DFT results

gaseous WF6 (name: tungsten hexafluoride) was studied in binary-encounter-Bethe (BEB) theory on Hartree-Fock orbitals with an ωB97M-V threshold (remark: not checked against measurements; Hartree-Fock's electronic state may differ from DFT's), where its total electron-impact ionization cross section at 20 eV equals 0.404 Å², its total electron-impact ionization cross section at 30 eV equals 2.88 Å², its total electron-impact ionization cross section at 50 eV equals 6.05 Å², its total electron-impact ionization cross section at 70 eV equals 7.59 Å², its total electron-impact ionization cross section at 100 eV equals 8.51 Å² and its total electron-impact ionization cross section at 200 eV equals 8.25 Å².

Within binary-encounter-Bethe (BEB) theory on Hartree-Fock orbitals with an ωB97M-V threshold, gaseous [TaF5]2 (name: tantalum pentafluoride dimer) (remark: not checked against measurements; its ionization threshold is unsure; Hartree-Fock's electronic state may differ from DFT's) is found to have a total electron-impact ionization cross section at 20 eV of 0.643 Å², a total electron-impact ionization cross section at 30 eV of 4.95 Å², a total electron-impact ionization cross section at 50 eV of 10.3 Å², a total electron-impact ionization cross section at 70 eV of 13.0 Å², a total electron-impact ionization cross section at 100 eV of 14.6 Å² and a total electron-impact ionization cross section at 200 eV of 14.1 Å².

Within binary-encounter-Bethe (BEB) theory on Hartree-Fock orbitals with an ωB97M-V threshold, gaseous NbF5 (name: niobium pentafluoride) (remark: not checked against measurements; Hartree-Fock's electronic state may differ from DFT's) is found to have a total electron-impact ionization cross section at 20 eV of 0.524 Å², a total electron-impact ionization cross section at 30 eV of 2.88 Å², a total electron-impact ionization cross section at 50 eV of 5.65 Å², a total electron-impact ionization cross section at 70 eV of 7.02 Å², a total electron-impact ionization cross section at 100 eV of 7.81 Å² and a total electron-impact ionization cross section at 200 eV of 7.48 Å².